* Bi3O5 (P-1), electrons: HSE06 + spin-orbit coupling Seebeck coefficient at 600 K and a carrier concentration of 1e+18 cm⁻³ -712 uV/K, Seebeck coefficient at 600 K and a carrier concentration of 1e+19 cm⁻³ -514 uV/K, Seebeck coefficient at 600 K and a carrier concentration of 1e+20 cm⁻³ -318 uV/K, Seebeck coefficient at 600 K and a carrier concentration of 1e+21 cm⁻³ -130 uV/K
* CaGeO3 wollastonite (P-1), electrons: r²SCAN + spin-orbit coupling Seebeck coefficient at 600 K and a carrier concentration of 1e+18 cm⁻³ -484 uV/K, Seebeck coefficient at 600 K and a carrier concentration of 1e+19 cm⁻³ -289 uV/K, Seebeck coefficient at 600 K and a carrier concentration of 1e+20 cm⁻³ -118 uV/K
* CaAu2SnSe4 (I222), holes: r²SCAN + spin-orbit coupling Seebeck coefficient at 600 K and a carrier concentration of 1e+18 cm⁻³ 568 uV/K, Seebeck coefficient at 600 K and a carrier concentration of 1e+19 cm⁻³ 371 uV/K, Seebeck coefficient at 600 K and a carrier concentration of 1e+20 cm⁻³ 182 uV/K, Seebeck coefficient at 600 K and a carrier concentration of 1e+21 cm⁻³ 53 uV/K
* Ge<sub>4</sub>S<sub>3</sub>Se (P-1), p-type carriers: r²SCAN + spin-orbit coupling (remark: The undoped crystal's own electrons and holes change the coefficient by 10 μV/K or more up to 10¹⁸ per cm³ at 900 K, and the second set's often at heavier doping and lower temperature too. Those values hang on the gap, and on giving electrons and holes the same relaxation time. r2SCAN usually makes a gap too narrow. HSE06 gives these bands a gap of 1.60 eV) Seebeck coefficient at 600 K and a carrier concentration of 1e+18 cm⁻³ 634 uV/K, Seebeck coefficient at 600 K and a carrier concentration of 1e+19 cm⁻³ 437 uV/K, Seebeck coefficient at 600 K and a carrier concentration of 1e+20 cm⁻³ 250 uV/K, Seebeck coefficient at 600 K and a carrier concentration of 1e+21 cm⁻³ 110 uV/K